Within DFT (PBEsol), Cd3S2Te (P3m1) is found to have a volume of 27.6 Å³ per atom.

Within DFT (r2SCAN), AgInSe2 (R-3m) (+1.5% biaxial strain in the (11-20) plane) is found to have a strain normal to the (11-20) plane of -1.206 %.

TiHfMg2O6 (R3) (uniaxial [0001] strain of -0.75%) was studied in DFT (r2SCAN), where its volume equals 10.7 Å³ per atom.

Within DFT (PBEsol), BaRuRhP2 (I-4m2) is found to have a density of states within about 0.2 eV of the Fermi level of 0.389 states/eV per atom, a shear modulus (Hill average) of 56.60 GPa, a Young's modulus (Hill average) of 143.0 GPa, an elastic constant C11 of 226.0 GPa, an elastic constant C12 of 91.03 GPa and an elastic constant C13 of 53.13 GPa.